When the surface reaction CHCHO(ads) + O(ads) → CHCO(ads) + OH(ads) on Ir(100) is calculated with r2SCAN+rVV10//rev-vdW-DF2 (remark: not checked against measurements), the reaction energy with each species adsorbed separately is -0.16 eV.
We ran optB88-vdW//rev-vdW-DF2 on Al(CH3)Cl2(a) → AlCl2(a) + CH3(a) at the Al-terminated Ni2Al3(10-11) surface (remark: this method puts whole depositions too far uphill) and found that its reaction energy with each species adsorbed separately is 0.32 eV.